First-principles data

According to DD-RSH-CAM, C on Zn's site in Zn4SeS3 (P-43m) (an ordered alloy) has a r_min(C–S), charge state q = -2 of 1.63 Å and a displacement of C from the lattice site in charge state -2 of 2.71 Å.